Calculated properties

O vacancy with 2 added H atoms near the amorphous Hf0.5Zr0.5O2/amorphous SiO2 interface, within non-crystalline Hf0.5Zr0.5O2, 1.2 Å from interface no. 1 by HISS (remark: one site in one model; a metastable level in HSE06; the passivant doesn't stay bonded at the defect; a nearby site is lower; a lower state of another sort isn't counted; its depth differs with its charge; the same calculation in HSE06 missed its lab check) -> thermodynamic charge-state transition energy (+4/+3) measured from the valence band top of amorphous Hf0.5Zr0.5O2 4.90 eV